Task: estimate the r2SCAN+U result for CeNi(BO3)2 [No. 148] (remark: without scattering by spins).
Answer: lattice thermal conductivity along the a axis at 300 K from the Boltzmann transport equation with r2SCAN+U 5.59 W m⁻¹ K⁻¹, lattice thermal conductivity along the b axis at 300 K (BTE, r2SCAN+U) 5.59 W m⁻¹ K⁻¹, κph ∥ c (300 K, BTE, r2SCAN with Hubbard U) 5.20 W m⁻¹ K⁻¹, r2SCAN+U Boltzmann-transport lattice thermal conductivity κl along the highest-κ direction at 300 K 5.59 W m⁻¹ K⁻¹ and average κL at 300 K without isotope scattering (r2SCAN+U, phonon BTE) 5.52 W m⁻¹ K⁻¹

Q: What does r2SCAN+U give for Cu2Mg(PO4)2 [P1] (remark: without scattering by spins)?
A: The lattice thermal conductivity along the a axis at 300 K from the Boltzmann transport equation with r2SCAN+U is 7.21 W m⁻¹ K⁻¹, the lattice thermal conductivity along the b axis at 300 K (BTE, r2SCAN+U) is 5.63 W m⁻¹ K⁻¹, the κph ∥ c (300 K, BTE, r2SCAN with Hubbard U) is 6.37 W m⁻¹ K⁻¹, the r2SCAN+U Boltzmann-transport lattice thermal conductivity κl along the highest-κ direction at 300 K is 7.63 W m⁻¹ K⁻¹ and the average κL at 300 K without isotope scattering (r2SCAN+U, phonon BTE) is 6.20 W m⁻¹ K⁻¹.

Task: estimate the r2SCAN+U result for Zn2Ni3O8 [C2/m].
Answer: lattice thermal conductivity along the a axis at 300 K from the Boltzmann transport equation with r2SCAN+U 13.29 W m⁻¹ K⁻¹, lattice thermal conductivity along the b axis at 300 K (BTE, r2SCAN+U) 17.44 W m⁻¹ K⁻¹, κph ∥ c (300 K, BTE, r2SCAN with Hubbard U) 22.23 W m⁻¹ K⁻¹, r2SCAN+U Boltzmann-transport lattice thermal conductivity κl along the highest-κ direction at 300 K 22.23 W m⁻¹ K⁻¹, phonon mean free path at 50% cumulative lattice thermal conductivity at 300 K (BTE, r2SCAN+U) 94.6 nm and average κL at 300 K without isotope scattering (r2SCAN+U, phonon BTE) 17.85 W m⁻¹ K⁻¹

Task: estimate the r2SCAN+U result for RaCuZnF7 [No. 14] (remark: without scattering by spins).
Answer: lattice thermal conductivity along the a axis at 300 K from the Boltzmann transport equation with r2SCAN+U 1.76 W m⁻¹ K⁻¹, lattice thermal conductivity along the b axis at 300 K (BTE, r2SCAN+U) 1.79 W m⁻¹ K⁻¹, κph ∥ c (300 K, BTE, r2SCAN with Hubbard U) 1.96 W m⁻¹ K⁻¹, r2SCAN+U Boltzmann-transport lattice thermal conductivity κl along the highest-κ direction at 300 K 1.98 W m⁻¹ K⁻¹ and average κL at 300 K without isotope scattering (r2SCAN+U, phonon BTE) 1.84 W m⁻¹ K⁻¹

Task: estimate the r2SCAN+U result for ZrWO4 [No. 141] (remark: without scattering by spins).
Answer: lattice thermal conductivity along the a axis at 300 K from the Boltzmann transport equation with r2SCAN+U 14.37 W m⁻¹ K⁻¹, lattice thermal conductivity along the b axis at 300 K (BTE, r2SCAN+U) 14.37 W m⁻¹ K⁻¹, κph ∥ c (300 K, BTE, r2SCAN with Hubbard U) 14.70 W m⁻¹ K⁻¹, r2SCAN+U Boltzmann-transport lattice thermal conductivity κl along the highest-κ direction at 300 K 14.70 W m⁻¹ K⁻¹ and average κL at 300 K without isotope scattering (r2SCAN+U, phonon BTE) 14.55 W m⁻¹ K⁻¹

Q: What does r2SCAN+U give for Fe7O4(PO4)4 [No. 2] (remark: without scattering by spins)?
A: The lattice thermal conductivity along the a axis at 300 K from the Boltzmann transport equation with r2SCAN+U is 2.41 W m⁻¹ K⁻¹, the lattice thermal conductivity along the b axis at 300 K (BTE, r2SCAN+U) is 2.42 W m⁻¹ K⁻¹, the κph ∥ c (300 K, BTE, r2SCAN with Hubbard U) is 3.61 W m⁻¹ K⁻¹, the r2SCAN+U Boltzmann-transport lattice thermal conductivity κl along the highest-κ direction at 300 K is 3.76 W m⁻¹ K⁻¹ and the average κL at 300 K without isotope scattering (r2SCAN+U, phonon BTE) is 2.97 W m⁻¹ K⁻¹.

Task: estimate the r2SCAN+U result for AlCrO3 [No. 15] (remark: without scattering by spins).
Answer: lattice thermal conductivity along the a axis at 300 K from the Boltzmann transport equation with r2SCAN+U 30.54 W m⁻¹ K⁻¹, lattice thermal conductivity along the b axis at 300 K (BTE, r2SCAN+U) 30.08 W m⁻¹ K⁻¹, κph ∥ c (300 K, BTE, r2SCAN with Hubbard U) 34.70 W m⁻¹ K⁻¹, r2SCAN+U Boltzmann-transport lattice thermal conductivity κl along the highest-κ direction at 300 K 35.15 W m⁻¹ K⁻¹ and average κL at 300 K without isotope scattering (r2SCAN+U, phonon BTE) 31.12 W m⁻¹ K⁻¹

Q: What does r2SCAN+U give for Rb3CuO2 [No. 14]?
A: The lattice thermal conductivity along the a axis at 300 K from the Boltzmann transport equation with r2SCAN+U is 0.79 W m⁻¹ K⁻¹, the lattice thermal conductivity along the b axis at 300 K (BTE, r2SCAN+U) is 0.74 W m⁻¹ K⁻¹, the κph ∥ c (300 K, BTE, r2SCAN with Hubbard U) is 0.73 W m⁻¹ K⁻¹, the r2SCAN+U Boltzmann-transport lattice thermal conductivity κl along the highest-κ direction at 300 K is 0.87 W m⁻¹ K⁻¹, the phonon mean free path at 50% cumulative lattice thermal conductivity at 300 K (BTE, r2SCAN+U) is 12.1 nm and the average κL at 300 K without isotope scattering (r2SCAN+U, phonon BTE) is 0.77 W m⁻¹ K⁻¹.

Q: What does r2SCAN+U give for PbCr2TeO8 [No. 65] (remark: without scattering by spins)?
A: The lattice thermal conductivity along the a axis at 300 K from the Boltzmann transport equation with r2SCAN+U is 21.06 W m⁻¹ K⁻¹, the lattice thermal conductivity along the b axis at 300 K (BTE, r2SCAN+U) is 17.50 W m⁻¹ K⁻¹, the κph ∥ c (300 K, BTE, r2SCAN with Hubbard U) is 25.61 W m⁻¹ K⁻¹, the r2SCAN+U Boltzmann-transport lattice thermal conductivity κl along the highest-κ direction at 300 K is 25.61 W m⁻¹ K⁻¹ and the average κL at 300 K without isotope scattering (r2SCAN+U, phonon BTE) is 21.67 W m⁻¹ K⁻¹.

Q: What does r2SCAN+U give for Mn3WO6 [No. 148] (remark: without scattering by spins)?
A: The lattice thermal conductivity along the a axis at 300 K from the Boltzmann transport equation with r2SCAN+U is 2.14 W m⁻¹ K⁻¹, the lattice thermal conductivity along the b axis at 300 K (BTE, r2SCAN+U) is 2.14 W m⁻¹ K⁻¹, the κph ∥ c (300 K, BTE, r2SCAN with Hubbard U) is 1.85 W m⁻¹ K⁻¹, the r2SCAN+U Boltzmann-transport lattice thermal conductivity κl along the highest-κ direction at 300 K is 2.14 W m⁻¹ K⁻¹ and the average κL at 300 K without isotope scattering (r2SCAN+U, phonon BTE) is 2.04 W m⁻¹ K⁻¹.

Q: What does r2SCAN+U give for Ba2FeUO6 [No. 225] (remark: without scattering by spins)?
A: The lattice thermal conductivity along the a axis at 300 K from the Boltzmann transport equation with r2SCAN+U is 5.16 W m⁻¹ K⁻¹, the lattice thermal conductivity along the b axis at 300 K (BTE, r2SCAN+U) is 5.16 W m⁻¹ K⁻¹, the κph ∥ c (300 K, BTE, r2SCAN with Hubbard U) is 5.16 W m⁻¹ K⁻¹, the r2SCAN+U Boltzmann-transport lattice thermal conductivity κl along the highest-κ direction at 300 K is 5.16 W m⁻¹ K⁻¹ and the average κL at 300 K without isotope scattering (r2SCAN+U, phonon BTE) is 5.17 W m⁻¹ K⁻¹.

Task: estimate the r2SCAN+U result for SrMgNi(PO4)2 [P-1] (remark: without scattering by spins).
Answer: lattice thermal conductivity along the a axis at 300 K from the Boltzmann transport equation with r2SCAN+U 3.16 W m⁻¹ K⁻¹, lattice thermal conductivity along the b axis at 300 K (BTE, r2SCAN+U) 2.47 W m⁻¹ K⁻¹, κph ∥ c (300 K, BTE, r2SCAN with Hubbard U) 2.49 W m⁻¹ K⁻¹, r2SCAN+U Boltzmann-transport lattice thermal conductivity κl along the highest-κ direction at 300 K 3.31 W m⁻¹ K⁻¹ and average κL at 300 K without isotope scattering (r2SCAN+U, phonon BTE) 2.76 W m⁻¹ K⁻¹